DFT results

crystal & space group & theory & remark & Zn₄Al–Zn₄Ga mixing energy (R3̄m endmembers as reference) [meV atom⁻¹] \\
\hline
monoclinic intermetallic Zn₈AlGa & C2/m, no. 12 & PET-OMAD-S (machine-learned potential) & doubtful: the cell and its end members may not have kept one structure & -1.277 \\